| Compound | Symmetry | Functional | V/N [A^3/atom] |
|---|---|---|---|
| rhombohedral Li2SnI6 | R-3 | HSE06+D3 | 35.3 |